DFT results

HISS run on Ta2MoMnRu2 (I4mm) (remark: doubtful: it includes the strain energy of another functional's geometry) finished: enthalpy of mixing ΔH_mix from the P4/mmm end members Ta3MnRu2 and Mo3MnRu2 = 120.8 meV per atom